C14H21BrO3 (space group P21) by HSE06 hybrid DFT => computed bandgap 5.75 eV
C18H38N4O8 (space group P-1) by r2SCAN+rVV10 => average volume per atom 7.7 Å^3/atom
Cs3Sn2Br4Cl3 (space group Immm) by r2SCAN+rVV10 => electron m* (∥ b) 0.072 m_e, effective electron mass in the a direction 0.97 m_e
SrAl2S4 (space group Fddd) by r2SCAN meta-GGA => Al 3p electron count per atom (filled states) 1.6, S 3p electron count per atom (filled states) 4.9, mean energy of the filled sulfur 3p states measured from the valence band edge -1.67 eV